Calculations on Ge substituting for Ir in L10 VIr (P4/mmm) (1 in 16) with DFT-LDA yield an electronic DOS in a window of about ±0.4 eV centered on the Fermi energy of 0.990 states/eV per atom.
Calculations on a neutral oxygen vacancy defect (VO) in Ba4Cu3O6Se (Im-3m) (28-atom cell) with vdW-DF3-opt2 yield an electronic DOS in a window of about ±0.4 eV centered on the Fermi energy of 0.210 states/eV per atom.
Calculations on Se8V3W (Cm) with r2SCAN+rVV10 yield an electronic DOS in a window of about ±0.4 eV centered on the Fermi energy of 0.270 states/eV per atom, a spin polarization ratio near the Fermi energy of -0.47 % and a max. atomic spin moment ms of 1.121 μ_B.
Calculations on InSr2 (P31m) with vdW-DF2 yield an electronic DOS in a window of about ±0.4 eV centered on the Fermi energy of 0.926 states/eV per atom.